MACE-MPA-0 (machine-learned potential) run on Rh3Cu6InSn2 (C2/m) finished: B_0 = 147 GPa